Calculated properties

crystal; space group; case; theory; remark; net spin moment of the cell [μB]; largest spin moment on one atom [μB]
Pb3SnS4; P4/mmm; neutral S-on-Sn antisite defect, 32-atom cell; PBEsol; doubtful: the moment doesn't fit the electron count, so bands are partly filled on this k-mesh; 1.761; 1.250
Te2GeO6; P21/c; F substituting for O (site 1 of 3), 8.33% F; LAK; -; 1; 0.490
Sn3SiO8; Immm; neutral vacancy on the Sn sublattice (site 2 of 2), 36-atom cell; WC; -; 3.936; 0.668
CdGa4As4Se; Cm; neutral Cd-on-Ga antisite defect (site 1 of 4), 30-atom cell; PBEsol; doubtful; 0.000; 0.000
Cd5S4Se; Cm; As dopant on a S site (site 1 of 4), 1 in 12; PW91; doubtful: the moment doesn't fit the electron count, so bands are partly filled on this k-mesh; 0.557; 0.102
HfSnO4; Pmma; N substituting for O (next to 1 Hf and 1 Sn), 12.5% N; r2SCAN; -; 1; 0.678
GeSi2N4; P2_1/m; Al dopant on a Ge site, 1 in 4; revPBE+D3; doubtful; 0.017; 0.006
tetragonal PTO; -; Cl dopant on an O site (2-fold site), 1 in 18; PBE+U; -; 1; 0.709
LiC; Immm; Ga dopant on a C site, 1 in 16; PBE; -; 1; 0.190
titanium orthosilicate; C2; N dopant on an O site (site 1 of 2), under +0.5% of biaxial strain in the (110) plane ({100} on the underlying cubic axes), 6.25% N; PBE+U; -; 1; 0.730
CdHgS2; P3m1; As dopant on a S site (next to 1 Cd and 3 Hg), 1 in 18; PW91; doubtful; 0.500; 0.067
YSi2NbO8; I-4; P dopant on an O site (site 1 of 2), 1 in 16; PBEsol; -; 1; 0.562
BN; Cmc21; Si substituting for N, under +1.6% of biaxial strain in the (11-20) plane, 1 in 16; PBE; -; 1; 0.354
MgY2Se4 spinel; -; Hf dopant on an Y site, 25% Hf; B3LYP; doubtful; 0.250; 0.124
cadmium chromium selenide; I4_1/amd; As dopant on a Se site, 1 in 16; PBEsol; -; 22.99; 2.935
3R-cuprous aluminate; -; Cd dopant on an Al site, 1 in 7; mBJ; -; 1; 0.182